DFT results

| crystal | symmetry | method | result |
|---|---|---|---|
| Ir6Ru2Ni | C2/m | r2SCAN meta-GGA | Ni 3d PDOS per atom integrated over occupied states 8.8; occupied Ni 3d band centre relative to EF -2.04 eV; Ru 4d PDOS per atom integrated over occupied states 7.2; occupied Ru 4d band centre relative to EF -3.36 eV; Ir 5d PDOS per atom integrated over occupied states 7.8; occupied Ir 5d band centre relative to EF -3.92 eV |
| Zn3Hf2 | Cmcm | r2SCAN meta-GGA | Im ε_inter at ħω = 3 eV 10; Im ε_inter at ħω = 5 eV 11 |
| TbCu4Au | F-43m | r2SCAN meta-GGA | volume-normalized absorption cross section of a small nanosphere in water (400–700 nm) 16 μm²/μm³; volume-normalized absorption cross section of a small nanosphere in water (700–1350 nm) 9.3 μm²/μm³ |
| Ni5SnO10B2 | Pnma | r²SCAN+U | bulk modulus K 181 GPa |
| GaScTe3 | Pnma | r²SCAN+rVV10 | ΔHf -0.92 eV atom⁻¹ |
| SrSn2Br6·5H2O | C2/c | r²SCAN+rVV10 | energy spacing of the two uppermost valence bands 0.00 eV |
| RhCoMn2Ti2Si2 | P-4m2 | r2SCAN meta-GGA | ΔHf -0.62 eV atom⁻¹ |
| Ag5PTe6 | C2/m | r²SCAN+rVV10 | Im ε_inter at ħω = 3 eV 11; Im ε_inter at ħω = 5 eV 6.0 |